Simulation summary

In the lab, CsIO3 (cubic, Pm-3m) shows a density of 4.85 g/cm³. Within r2SCAN+rVV10, rhombohedral cesium iodate (CsIO3) (space group #160) is found to have a crystallographic density Dx of 5.18 g/cc, an energy above the convex hull of competing phases of -89 meV atom⁻¹ and a cohesive energy Ec of 3.25 eV/atom.